Calculated properties

According to r2SCAN meta-GGA, TaMn4Zn in F-43m has an interband ε2 (0.5 eV) of 79, an interband ε2 (0.75 eV) of 56, an interband ε2 (1 eV) of 53, an interband ε2 (1.25 eV) of 54, an interband ε2 (1.5 eV) of 43 and an interband ε2 (2 eV) of 33.
According to r2SCAN meta-GGA, tetragonal FeAgGa in P4/nmm, No. 129 has a shear modulus of 46.1 GPa, a Young's modulus of 122 GPa, a Poisson ratio of 0.33, a density of 8.91 g/cm³, a hydrostatic bulk modulus of 118 GPa and a universal anisotropy index of 0.91.
According to r2SCAN meta-GGA, Zr3Cu3O in Fd-3m has a mean Bader basin volume (Zr) of 15.3 Å³, a mean Bader basin volume (Cu) of 15.8 Å³ and a mean Bader basin volume (O) of 10.1 Å³.
At the r2SCAN meta-GGA level, Sr2RhPtGa4 in Amm2 shows a reflectance (450 nm) of 38 %, a reflectance (550 nm) of 54 %, a reflectance (633 nm) of 64 % and a reflectance (650 nm) of 64 %.
At the r2SCAN meta-GGA level, orthorhombic BaPd5As3 in Cmcm, No. 63 shows a colour CIELAB (L*) of 78, a colour CIELAB (a*) of 2, a colour CIELAB (b*) of 6 and a colour CIELAB (C*) of 6.
According to r2SCAN meta-GGA, Ba2ZnF7 in C2/c has a states at the Fermi level of 0.66 per eV per atom.
At the r2SCAN meta-GGA level, triclinic Ni13Al2 in P-1, No. 2 shows a states at the Fermi level of 0.99 per eV per atom.
At the r2SCAN meta-GGA level, tetragonal CrRh4IrGa2 in P4/mmm, No. 123 shows a volume of 14 Å³/atom.
At the r2SCAN meta-GGA level, Ca3Zn9In2 in Immm shows an elastic constant (C44) of 38.5 GPa, an elastic constant (C55) of 26.7 GPa and an elastic constant (C66) of 40.3 GPa.
According to r2SCAN meta-GGA, orthorhombic SrTa2N4 in Cmcm, No. 63 has an electron density of states mass of 0.56 m_e, an effective density of conduction states at 300 K of 1e+19 per cm³, a distance to the next conduction band of 0.57 eV, a hole mass of 0.98 m_e, a hole density of states mass of 1.5 m_e and an effective density of valence states at 300 K of 4.7e+19 per cm³.
According to r2SCAN meta-GGA, double perovskite Ca2GaNbO6 has a nearest neighbours (Ga–O) of 1.98 Å, a nearest neighbours (Nb–O) of 1.98 Å and a nearest neighbours (Ca–O) of 2.34 Å.
According to r2SCAN meta-GGA, La6Co3In in P21/m has a volume of 29 Å³/atom.